formula  symmetry  case  functional  lowest zone-center optical phonon frequency (negative if imaginary) [cm-1]
GaAlAs2  P3m1  -1.6% biaxial strain in the (0001) plane  GFN1-xTB (tight binding)  41.48